Calculated properties

| crystal | space group | method | hole mass (harmonic mean over directions) [m_e] |
|---|---|---|---|
| AlGa$_3$BP$_5$ | R3m | AM05 | 0.254 |